DFT results

1. IrRuNi2 in #119, Mössbauer hyperfine parameters of 99Ru: r2SCAN isomer shift (IS) at the Ru site relative to Ru metal -0.05 mm/s, quadrupolar coupling constant at the Ru nucleus -0.02 mm/s, principal EFG component Vzz at the Ru site -0.20 ×10²¹ V/m², asymmetry parameter of the electric field gradient at Ru 0.00
2. K2PtH2F8 in P21/c: r2SCAN shortest H–F distance 0.96 Å, shortest Pt–F distance 1.94 Å, shortest K–F distance 2.63 Å
3. PaHSe2 in #160: r²SCAN+rVV10 shifted to the HSE06 gap zero-frequency electronic refractive index 2.97, high-frequency relative permittivity 8.79, real refractive index (589 nm) 3.47, optical anisotropy Δn in the long-wavelength limit 0.302, refractive-index anisotropy at 589 nm 0.483, threshold energy for direct absorption of 1 per micrometer 2.45 eV
4. Bi2PtKCs in #51: r²SCAN + SOC valence-band spin splitting 0.00 meV, valence-band spin-splitting constant 0.00 eV Å, conduction-band spin splitting 0.00 meV, conduction-band spin-splitting constant α 0.00 eV Å